First-principles data

| Crystal | Space group | Case | Theory | Density of states within about 0.2 eV of the Fermi energy [states/eV per atom] |
|---|---|---|---|---|
| Ru2CO | P-6m2 | - | PBEsol | 0.886 |
| HfWSe5 | I4mm, #107 | pressure: 3 GPa | PBE | 0.547 |